First-principles data

Crystal; Symmetry; Method; Result
In2TeSe4; I4/m, No. 87; r²SCAN+rVV10; "ρ_calc 5.61 g/cm^3; energy above the convex hull of competing phases -2 meV per atom; atomization energy per atom 3.15 eV/atom"
orthorhombic copper germanide; -; PBEsol; "ρ_calc 8.95 g/cm^3; energy above the convex hull of competing phases -18 meV per atom; DOS at the Fermi level 0.27 per eV per atom"
MgVO2; Fd-3m, No. 227; r²SCAN+U; ρ_calc 4.60 g/cm^3
Suzuki phase Na6CdCl8; -; r2SCAN; "ρ_calc 2.52 g/cm^3; atomization energy per atom 3.15 eV/atom"
La2SnO2S2; R-3m; r2SCAN; "ρ_calc 5.47 g/cm^3; energy above the convex hull of competing phases 49 meV per atom; atomization energy per atom 5.81 eV/atom"
Rb3In10Sb7; Cc, No. 9; r²SCAN+rVV10; "ρ_calc 5.37 g/cm^3; energy above the convex hull of competing phases -5 meV per atom; atomization energy per atom 2.75 eV/atom"
TbBiO3; R-3; HSE06; ρ_calc 8.77 g/cm^3
TlNbSe3; Pnma; r²SCAN+rVV10; "ρ_calc 6.94 g/cm^3; energy above the convex hull of competing phases 17 meV per atom; atomization energy per atom 4.21 eV/atom"
ZnAlGeN3; I-42d, No. 122; r2SCAN; "ρ_calc 5.21 g/cm^3; atomization energy per atom 4.64 eV/atom"
Ga6Ge4O15; P3, No. 143; r2SCAN; "ρ_calc 5.20 g/cm^3; energy above the convex hull of competing phases 63 meV per atom; atomization energy per atom 4.85 eV/atom"
ThRhPd2; P4/mmm, No. 123; r²SCAN+rVV10; "ρ_calc 12.80 g/cm^3; energy above the convex hull of competing phases 5 meV per atom; atomization energy per atom 6.14 eV/atom; DOS at the Fermi level 0.44 per eV per atom"
ZnSb2; Pna21; r²SCAN+rVV10; "ρ_calc 5.58 g/cm^3; energy above the convex hull of competing phases 11 meV per atom; atomization energy per atom 2.47 eV/atom"